DFT results

Ca2GaGe2 (space group P4/mbm, #127) / r2SCAN / smallest germanium–germanium separation d_min 2.54 Å / first-neighbor distance r(Ga–Ge) 2.77 Å / first-neighbor distance r(Ca–Ge) 3.01 Å
CrSO4·3H2O (space group Cc, #9) / r2SCAN+U / first-neighbor distance r(H–O) 0.97 Å / first-neighbor distance r(S–O) 1.48 Å / first-neighbor distance r(Cr–O) 2.03 Å
ScTi2SnC (space group P4/mmm, #123) / r2SCAN / first-neighbor distance r(Ti–C) 2.12 Å / first-neighbor distance r(Sc–C) 2.26 Å / first-neighbor distance r(Sc–Sn) 3.00 Å
SrPd2Zn3 (space group P6/mmm, #191) / r2SCAN / first-neighbor distance r(Pd–Zn) 2.62 Å / first-neighbor distance r(Sr–Pd) 3.20 Å
Ba3In2Sn7 (space group R-3m, #166) / r2SCAN / first-neighbor distance r(In–Sn) 3.05 Å / smallest tin–tin separation d_min 3.09 Å / first-neighbor distance r(Ba–Sn) 3.75 Å / first-neighbor distance r(Ba–In) 3.82 Å
AsP (space group P3m1, #156) / r2SCAN+rVV10 / first-neighbor distance r(As–P) 2.37 Å
Rb2MgPd2O6 (space group C2/m, #12) / r2SCAN / first-neighbor distance r(Pd–O) 2.03 Å / first-neighbor distance r(Mg–O) 2.09 Å / first-neighbor distance r(Rb–O) 2.80 Å
RbTlNiBr4 (space group P21/m, #11) / r2SCAN+U+rVV10 / first-neighbor distance r(Ni–Br) 2.38 Å / first-neighbor distance r(Tl–Br) 3.33 Å / first-neighbor distance r(Rb–Br) 3.40 Å
Pt2AuSi4 (space group R-3m, #166) / r2SCAN / first-neighbor distance r(Pt–Si) 2.42 Å / first-neighbor distance r(Pt–Au) 2.68 Å
Nb4InC2Se (space group P-6m2) / r2SCAN / first-neighbor distance r(Nb–C) 2.19 Å / first-neighbor distance r(Nb–Se) 2.71 Å / first-neighbor distance r(Nb–In) 3.04 Å
K3Cu2NiF9 (space group P-3m1, #164) / r2SCAN+U / first-neighbor distance r(Cu–F) 2.00 Å / first-neighbor distance r(Ni–F) 2.00 Å / first-neighbor distance r(K–F) 2.83 Å
LaRuGeF (space group P4/nmm, #129) / r2SCAN / first-neighbor distance r(Ru–Ge) 2.44 Å / first-neighbor distance r(La–F) 2.60 Å
Sr3In2Sn4 (space group C2/m, #12) / r2SCAN / smallest tin–tin separation d_min 2.79 Å / first-neighbor distance r(In–Sn) 2.93 Å / first-neighbor distance r(Sr–Sn) 3.38 Å
GdCrPoO6 (space group P-31c) / r2SCAN / first-neighbor distance r(Cr–O) 1.95 Å / first-neighbor distance r(Po–O) 2.08 Å / first-neighbor distance r(Gd–O) 2.34 Å
NbWO5 (space group C2/c, #15) / r2SCAN+U / first-neighbor distance r(W–O) 1.87 Å / first-neighbor distance r(Nb–O) 1.91 Å
ordered SnTe0.5Se0.5 (space group Pmc21, #26) / r2SCAN+rVV10 / first-neighbor distance r(Sn–Se) 2.73 Å / first-neighbor distance r(Sn–Te) 2.96 Å
Au8GaSb2 (space group C2/m, #12) / r2SCAN / first-neighbor distance r(Au–Ga) 2.59 Å / first-neighbor distance r(Au–Sb) 2.68 Å / smallest gold–gold separation d_min 2.79 Å
Ti4Ru5Ga (space group P4/mmm, #123) / r2SCAN / first-neighbor distance r(Ti–Ru) 2.60 Å / first-neighbor distance r(Ru–Ga) 2.63 Å
Cs3ZnF6 (space group C2/m, #12) / r2SCAN / first-neighbor distance r(Zn–F) 1.95 Å / first-neighbor distance r(Cs–F) 2.77 Å
TiIr3Ga2 (space group Cmmm, #65) / r2SCAN / first-neighbor distance r(Ir–Ga) 2.62 Å / first-neighbor distance r(Ti–Ir) 2.63 Å
SnSb4Se7 (space group P21/m, #11) / r2SCAN+rVV10 / first-neighbor distance r(Sb–Se) 2.58 Å / first-neighbor distance r(Sn–Se) 2.77 Å
InGe2NbO8 (space group I-4m2, #119) / r2SCAN / first-neighbor distance r(Ge–O) 1.75 Å / first-neighbor distance r(Nb–O) 2.04 Å / first-neighbor distance r(In–O) 2.13 Å
HoAg2In (space group Fm-3m, #225) / r2SCAN / first-neighbor distance r(Ag–In) 2.99 Å / first-neighbor distance r(Ho–Ag) 2.99 Å
KCuHfF7 (space group Cmcm, #63) / r2SCAN / first-neighbor distance r(Cu–F) 1.86 Å / first-neighbor distance r(Hf–F) 2.00 Å / first-neighbor distance r(K–F) 2.67 Å